DFT results

With HSE06, we obtain for Na on Zn's site next to Na on Zn's site in wurtzite ZnO (space group P63mc) (charge -1, spin 1/2, about Cs symmetry, nucleus: Zn with 4 O at 1.93 to 2.00 Å, 4.59 Å from the atom with the most spin, mean of 2 alike) (remark: the isotropic part lacks core polarization) an a_iso(⁶⁷Zn) of -1.25 MHz and a b(⁶⁷Zn) (hyperfine convention A∥ = a + 2b) of 0.17 MHz.